Task: estimate the TPSS result for the cesium potassium calcium antimonide CsKCa$_2$Sb$_2$ [P4mm] (remark: doubtful: it includes the strain energy of another functional's geometry).
Answer: formation energy -0.86 eV per atom

Q: What does PET-OMat-S (machine-learned potential) give for LaNi$_4$Ag intermetallic [F-43m]?
A: The longitudinal speed of sound in a polycrystal is 4.484 km/s, the transverse speed of sound in a polycrystal is 2.216 km/s and the elastic Debye temperature is 299.9 K.